compound, symmetry, functional, remark, result
Pt3Te8, R-3, DFT (r2SCAN), -, V/N 26.2 Å^3/atom
Bi2CoO6, P321, "a learned potential, on slabs that it relaxed and DFT didn't", -, "Wulff-averaged surface energy from slabs optimized by a machine learning interatomic potential without DFT relaxation 0.99 J/m²; area fraction of the dominant facet family in the Wulff shape (MLIP-relaxed slabs, no DFT relaxation) 32 %; Wulff shape flatness (MLIP-relaxed slabs, no DFT relaxation) 1; Wulff shape elongation (MLIP-relaxed slabs, no DFT relaxation) 1.01; Wulff shape sphericity (MLIP-relaxed slabs, no DFT relaxation) 0.96"
Cu2HgSiTe2Se2, C2, a search for surface states (r2SCAN), "a narrow gap among heavy atoms, without spin-orbit coupling", computed in-gap extent of unoccupied surface states below the bulk CBM 0.00 eV; computed extent of occupied surface states into the band gap 0.00 eV; computed total extent of surface states into the band gap 0.00 eV
PrCo2Ge2, I4/mmm, DFT (r2SCAN), -, bulk elastic modulus 111 GPa